DFT results

α-cristobalite SiO2(101) with 4.9 single silanols per nm², reaction O-Sb(OEt)2* + Sb(SiMe3)3 → O-Sb(OEt)(Sb(SiMe3)2)* + SiMe3(OEt) (ligand swap with a co-reactant; following O-H* + Sb(OEt)3 → O-Sb(OEt)2* + EtOH; the grafted Sb is bonded to one O of the surface), 1.63 nm² cell by ωB97M-V//r2SCAN+rVV10 (remark: not checked against measurements; includes a rearrangement after desorption) => overall barrier (largest rise from any state to a later one, desorption included) 1.41 eV
S diffusion into the W(100) surface, 1.2 S nm⁻², incorporation from the most stable surface site into the most stable subsurface site (2.15–4.3 Å deep) by r2SCAN+rVV10 on rescaled rev-vdW-DF2 geometries (remark: not checked against measurements; the saddle leads to a state with a displaced host atom) => overall barrier (without zero-point energy) 6.93 eV